α-trizinc divanadate by DFT-r2SCAN => ρ 4.91 g/cm3, decomposition energy ΔE<sub>d</sub> (compound minus competing phases) 0 meV per atom, E<sub>coh</sub> 4.96 eV per atom; vs experimental value: density = 5000 kg/m³
Ag<sub>4</sub>CrSn<sub>3</sub>Te<sub>8</sub> (space group R-3m) by DFT-r2SCAN => ρ 7.17 g/cm3, decomposition energy ΔE<sub>d</sub> (compound minus competing phases) 37 meV per atom, E<sub>coh</sub> 2.88 eV per atom, DOS(E<sub>F</sub>) 0.26 per eV per atom
YAlTe3 (space group Cmc21) by r²SCAN+rVV10 => ρ 4.83 g/cm3, decomposition energy ΔE<sub>d</sub> (compound minus competing phases) 23 meV per atom, E<sub>coh</sub> 4.20 eV per atom
Li<sub>2</sub>ZnMo<sub>2</sub>O<sub>8</sub> (space group P1) by r²SCAN+U => ρ 3.38 g/cm3, decomposition energy ΔE<sub>d</sub> (compound minus competing phases) 40 meV per atom
anatase hafnium(IV) oxide by DFT-r2SCAN => ρ 8.32 g/cm3, E<sub>coh</sub> 7.78 eV per atom; vs experimental value: HfO2 (monoclinic, P21/c): cohesive energy = 7.6959 eV per atom (0 K); HfO2 (phase not stated): density = 10.2 g/cm³
Y<sub>4</sub>PI<sub>5</sub> (space group C2/m) by r²SCAN+rVV10 => ρ 5.27 g/cm3, decomposition energy ΔE<sub>d</sub> (compound minus competing phases) 6 meV per atom, E<sub>coh</sub> 4.37 eV per atom, DOS(E<sub>F</sub>) 0.28 per eV per atom
beryllium selenide (space group P6<sub>3</sub>mc) by r²SCAN+rVV10 => ρ 4.28 g/cm3, decomposition energy ΔE<sub>d</sub> (compound minus competing phases) -940 meV per atom, E<sub>coh</sub> 4.23 eV per atom; vs experimental value: BeSe (F-43m): cohesive energy = 725 kJ/mol, or 3.76 eV per atom (heats of formation); BeSe (sphalerite, F-43m): density = 4.315 g/cm³
thorium diphosphate (space group Cmcm) by DFT-r2SCAN => ρ 3.73 g/cm3, E<sub>coh</sub> 6.23 eV per atom; vs experimental value: ThP2O7 (α, cubic, Pa-3): density = 4.06 g/cm³ (powder)
BaCaY<sub>2</sub>F<sub>10</sub> (space group Cc) by r²SCAN+rVV10 => ρ 4.76 g/cm3, decomposition energy ΔE<sub>d</sub> (compound minus competing phases) 18 meV per atom, E<sub>coh</sub> 6.00 eV per atom
LaRuGe (space group P4/nmm) by DFT-r2SCAN => ρ 7.80 g/cm3, decomposition energy ΔE<sub>d</sub> (compound minus competing phases) -23 meV per atom, E<sub>coh</sub> 5.44 eV per atom, DOS(E<sub>F</sub>) 0.81 per eV per atom
Mg<sub>3</sub>Te<sub>4</sub> (space group R-3m) by r²SCAN+rVV10 => ρ 5.10 g/cm3, E<sub>coh</sub> 2.88 eV per atom, DOS(E<sub>F</sub>) 0.695 per eV per atom
Ta4Ni48Ge12C (space group Cmmm), no spin by DFT-r2SCAN => ρ 10.02 g/cm3, E<sub>coh</sub> 4.98 eV per atom, DOS(E<sub>F</sub>) 0.366 per eV per atom